Simulation summary

| formula | space group | method | CIELAB lightness L* | CIE 1976 a* coordinate | b* (CIELAB color) | C* value in CIELAB color space |
|---|---|---|---|---|---|---|
| La2Au3ZnGe4 | P-4m2, No. 115 | r2SCAN meta-GGA | 79 | -1 | 0.00 | 1 |
| Ge5Se6 | C2/m, No. 12 | r2SCAN meta-GGA | 80 | -2 | 1 | 2 |
| NbCr2B4 | Immm, No. 71 | r2SCAN meta-GGA | 78 | -1 | 6 | 6 |
| Cu3CrS4 | I-42m | r2SCAN meta-GGA | 67 | -5 | -5 | 7 |
| SrRh2Al10 | Cmcm, No. 63 | r2SCAN meta-GGA | 83 | 0.00 | 1 | 1 |
| Ag5SbO4 | C2/m | r2SCAN meta-GGA | 55 | 0.00 | -2 | 2 |
| tetragonal dimanganese boride | - | r2SCAN meta-GGA | 80 | -1 | 3 | 3 |
| Ca2RhPt4Ge3 | P-4m2, No. 115 | r2SCAN meta-GGA | 79 | 1 | 9 | 9 |
| ScCo2P2 | P4/nmm, No. 129 | r2SCAN meta-GGA | 75 | -2 | 0.00 | 2 |
| Y4ScAg5 | P4/mmm, No. 123 | r2SCAN meta-GGA | 70 | 7 | 6 | 9 |
| CrFe2Ni | I4/mmm, No. 139 | r2SCAN meta-GGA | 82 | 1 | 0.00 | 1 |
| TiMn3Ga2C2 | P3m1, No. 156 | r2SCAN meta-GGA | 78 | -2 | 4 | 4 |